gallium(III) nitride, B_Ga–S_N center, charge +1, Cs symmetry, local vibrational mode: the 6th highest of 8, in a phonon gap by r²SCAN => share of the mode's kinetic energy (on an N 1.60 Å from the defect's B) 0.30, share of the mode's kinetic energy (on the defect's B) 0.21, share of the mode's kinetic energy (on an N 1.59 Å from the defect's B, the higher in share of 2 such) 0.13, share of the mode's kinetic energy (on an N 1.59 Å from the defect's B, the lower in share of 2 such) 0.12, share of the mode's kinetic energy (on an S 2.09 Å from the defect's B) 0.09, angle of the motion from the c axis (for the defect's B) 53 degrees